Calculated properties

ScCu2P2 (P-3m1) / DFT-r2SCAN / bulk modulus 119 GPa